First-principles data

* Ga₃BN₄ [No. 215]: MACE-MPA-0+D3(BJ) (machine-learned potential) heat of formation -0.6 eV atom⁻¹
* TiSiC₂ [No. 26]: PET-MAD-S 1.6 (machine-learned potential) heat of formation -0.3 eV atom⁻¹
* Ag₂Y₈Cd₅Mg [No. 139]: SG4 (remark: doubtful: it includes the strain energy of another functional's geometry) heat of formation -0.3 eV atom⁻¹
* Au₂Pd₈Te [No. 12]: PET-MAD-S 1.6 (machine-learned potential) heat of formation -0.1 eV atom⁻¹
* Cu₃CoTi₄ [No. 107]: DFT-PBEsol heat of formation -0.1 eV atom⁻¹
* NbLaNaKO₅ [No. 129]: SevenNet-l3i5+D3(BJ) (machine-learned potential) heat of formation -2.7 eV atom⁻¹
* AlHfNbO6 [P42nm]: DFT-PBEsol heat of formation -3.1 eV atom⁻¹
* Ga3SiSn4Bi4 [Cm]: DFT-PBEsol heat of formation 0.1 eV atom⁻¹